When phosphorus solute at the Σ7 CSL symmetric tilt boundary (321)[-111] in fcc iridium (substituting on the most compressed Ir site, one solute atom per 0.83 nm²) is calculated with DFT-r2SCAN (remark: this method missed its lab check), the segregation energy from substitutional solution in bulk iridium (negative when the solute is bound) is -0.33 eV.